Calculated properties

[r²SCAN] Mo3Al (Pm-3n), Ru on Mo's site: Bader charge on Ru = -1.41 e, magnetic moment on the Ru atom = 0 μB, Ω_rel = -1.8 Å3, shortest Ru-Mo interatomic distance = 2.49 Å, shortest Ru-Al interatomic distance = 2.74 Å